Simulation summary

## M-phase (P21/c) HfO2 (001) film with 6 layers of metal ions and vacuum on both sides, 2×1 cell, bare, 2 In and 1 V_O per 53 Å² cell with In substituted for Hf, dopants in the outermost cation layer
one-shot HSE06 on r2SCAN+rVV10 orbitals and geometries results
remark: the same calculation in r2SCAN+rVV10 missed its lab check
segregation energy from the film's middle (negative if favorable): -1.004 eV per In

## free-standing (110)-cut membrane of rutile-structured SnO2 (P42/mnm) comprising 6 cationic layers, 2x1 cell, bare film, In-doped at 2 Sn sites with 1 O vacancy, cell area 43 Å², dopants in the 2nd cation layer
PBEsol on r2SCAN+rVV10 geometries results
remark: the same calculation in r2SCAN+rVV10 missed its lab check
segregation energy from the film's middle (negative if favorable): -0.093 eV per In